{"formula": "Cl4 I2 Na2 Te1", "sg": "I4/m", "xc": "GGA-PBEsol", "lowest optical phonon at the zone centre (negative if imaginary) [cm⁻¹]": -31.68}
{"formula": "laitakarite (Bi4Se2S)", "xc": "rVV10", "lowest optical phonon at the zone centre (negative if imaginary) [cm⁻¹]": 24.58}